DFT results

Calculations on P substituting for Zr in amorphous ZrB₂ (avg. over sites) with PBEsol on r2SCAN geometries (remark: not checked against measurements; a learned potential made the glass; some hops end in hardly any well; sites were chosen for an easy hop of the host's atom) yield a migration energy for exchange with a neighbouring Zr vacancy of 0.49 eV.
Calculations on Ta substituting for Zr in amorphous Zr₄₁Si₁₁N₄₈ (avg. over sites) with r2SCAN (remark: not checked against measurements; a learned potential made the glass; the electronic state varies in some hops; sites were chosen for an easy hop of the host's atom) yield a migration energy for exchange with a neighbouring Zr vacancy of 2.25 eV and a vacancy-mechanism activation energy referenced to Zr self-diffusion, ΔE_m − E_b with E_b positive for attraction of 0.26 eV.